AlGa2Ta(100) surface in I4/mmm, 3.8 Å thick film
functional: PBEsol
theoretical band gap: 0.00 eV

TlMnSbI6 in P312, neutral I vacancy, 27-atom cell
functional: r²SCAN
mean radial displacement of the defect's first coordination shell (positive outward): 0.056 Å
maximum host-atom displacement: 2.440 Å

Al3NiCo2(11-20) surface in P3m1, 5.4 Å thick film
functional: HISS
density of states within about 0.2 eV of the Fermi energy: 0.313 states/eV per atom
degree of spin polarisation around EF: 23.85 %
maximum spin magnetic moment on a single atom: 1.950 μB

Sc5Si2Bi in Fmmm, neutral Bi monovacancy, supercell of 32 atoms
functional: r²SCAN
density of states within about 0.4 eV of the Fermi energy: 1.134 states/eV per atom

ZrSHBr in R3m, two-dimensional crystal, 4-layer
functional: HSE06+D3(BJ)
remark: doubtful
VBM depth below vacuum: 7.30 eV

NaSbS2, film, in (001) orientation,, thickness ≈ 11 Å, Ag substituted for the outermost Na
functional: HSE06
theoretical band gap: 0.88 eV

Pt3Pd2Zn4 in P-3m1, (11-20) surface, 6.4 Å film
functional: r2SCAN+D3(BJ)-ATM
density of states within about 0.2 eV of the Fermi energy: 0.338 states/eV per atom

AlPd14Nb in P4/mmm, neutral Nb on the Pd site (site 1 of 5), supercell of 32 atoms
functional: PBEsol
density of states within about 0.4 eV of the Fermi energy: 0.855 states/eV per atom

KICl2 in P63/mmc, Rb substitutional on K, 1 of 8 replaced
functional: r²SCAN
lattice parameter a: 5.012 Å
lattice parameter c: 15.54 Å
average distance from the dopant site to its 6 nearest neighbors: 3.291 Å
ΔV_atom/V_atom: 1.548 %

Ni5Ge3 in P63/mcm
functional: r2SCAN+SOC
density of states within about 0.4 eV of the Fermi energy: 0.393 states/eV per atom

SnZnY2(010) surface in P21/m, 6.3 Å thick film
functional: r²SCAN
surface energy σ: 1.14 J/m2

SnSiGe2(110) surface in Imm2, 3.9-Å-thick slab passivated with hydrogen
functional: vdW-DF
E_vac − E_CBM: 2.80 eV